{"formula": "amorphous HfO₂ with a surface OH density of 6.7 nm⁻²", "case": "surface Hf atom (bonded to 7 O, and to F of the adsorbate; 1.6 Å below the adsorbate-free surface's top heavy atom) beside intact adsorbed SiF2, coverage 0.84 per nm²", "xc": "r2SCAN+rVV10", "remark": "one small patch, and a learned potential made the glass", "minimum Hf–O bond length [Å]": 2.06, "longest Hf–O bond [Å]": 2.38, "Hf–F(ads) bond length [Å]": 2.45}
{"formula": "amorphous Al2O3 with 7.2 OH per nm²", "case": "Hf atom (bonded to 4 O, and to 3 O of the surface) of intact adsorbed Hf(OEt)4, coverage 0.45 per nm²", "xc": "r2SCAN+rVV10", "remark": "one small patch, and a learned potential made the glass; the surface is metastable, as it has a lower form; a bond of the surface opens", "minimum Hf–O bond length [Å]": 1.97, "longest Hf–O bond [Å]": 2.24, "shortest Hf–O bond length to the surface [Å]": 2.32, "longest adsorbate–surface Hf–O bond [Å]": 2.49, "height above the topmost non-hydrogen atom of the adsorbate-free surface [Å]": 0.4}